Nb on W's site beside O on Se's site in free-standing monolayer 2H-WSe2 by r2SCAN+rVV10 (remark: not checked against measurements) → association energy for neutral pair from neutral constituents (energy released on pairing) 0.20 eV